First-principles data

compound & space group & system & theory & remark & result \\
\hline
ordered PbZr0.5Ti0.5O3 & R3m & beryllium at the lead position, at the 3a Wyckoff position with 9 O nearest neighbours, average distance 2.77 Å & r²SCAN & this charge state isn't settled & shortest Be–O bond length, q = +3 1.63 angstrom; beryllium displacement from the lattice site in the +3 charge state 1.09 angstrom; shortest Be–O bond length, q = 0 1.56 angstrom; beryllium displacement from the lattice site in the 0 charge state 1.45 angstrom \\
MoS2 & - & recoiling S atom, 2H polytype, bonded to 3 Mo, 150-atom cell at 0 K, at r2SCAN+rVV10's lattice, kicked along [-1 0.04 0.96 0.42], 4° from pointing at a bonded neighbour, on a line that passes 0.2 Å from the Mo atom 2.4 Å ahead, one trajectory after a recoil of 24.8 eV & HSE06 on r²SCAN geometries & not checked against measurements & stored defect energy after relaxation 6.09 eV \\
Ir(acac)3* → Ir(acac)2* + acac* on H-precovered Ir(211) (5.5 H/nm²) & - & 1.82 nm² cell, acac: acetylacetonate & optB88-vdW//rev-vdW-DF2 & the same calculation in rev-vdW-DF2 missed its lab check on clean surfaces' barriers; any barrier to entering the layer is left out; DFT didn't follow the whole path & energy of the activated complex relative to the reactant in the gas phase -0.80 eV \\
(001)Si/Si4O5N2 structure & - & N atom (bonded to 3 Si at 1.72 to 1.76 Å; 3.4 Å from the defect's centre; 3.9 Å into the amorphous Si4O5N2 from the interface) at an N dangling bond (backed by two Si) with added F (charge 0; 3.7 Å into the amorphous Si4O5N2 from the interface) in a stack & HSE06 ΔSCF & atoms' shifts narrowly missed their lab check; one small model of the interface & E_B(N 1s, with defect) − E_B(N 1s, same atom without defect) 0.26 eV \\